HSE12s gives the (010) surface plane of monoclinic RbHS (P21/m, monoclinic) (15.1 Å thick film) a valence band maximum below the vacuum level of 5.37 eV.
r2SCAN+D3(BJ) predicts that the (010) surface of KGeF2Cl (P21/m) (11.7 Å film) has a valence band maximum below the vacuum level of 6.32 eV.
LDA gives the (010) surface plane of monoclinic BaCuBiSe3 (P21/m, monoclinic) (10.4 Å thick film) a valence band maximum below the vacuum level of 4.39 eV.
optB86b-vdW predicts that the (010) surface plane of orthorhombic BaMg2S3 (Immm, orthorhombic) (12.9 Å thick film) has a valence band maximum below the vacuum level of 4.88 eV.
HISS gives the (100) surface plane of monoclinic CsHgBrI2 (P21/m, monoclinic) (7.8 Å thick film) a valence band maximum below the vacuum level of 6.86 eV.
r2SCAN+D3(BJ)-ATM gives the (10-10) surface plane of trigonal CdZn2S3 (P31m, trigonal) (11.7 Å thick film) a valence band maximum below the vacuum level of 6.22 eV.
HSE06 predicts that the (100) surface plane of monoclinic Ca3Ag2F8 (P2/m, monoclinic) (13.3 Å thick film) (remark: doubtful: the cell may not be fully relaxed) has a valence band maximum below the vacuum level of 6.79 eV.
PBEsol predicts that the (001) surface of InGaAl2O6 (C2/c) (5.2 Å film) has a valence band maximum below the vacuum level of 6.74 eV.